Formula  Symmetry  System  Method  Cell volume per atom [Å^3/atom]
hexagonal PtPd₃  P-6m2  under 2 GPa pressure  PET-OMat-S (machine-learned potential)  15.2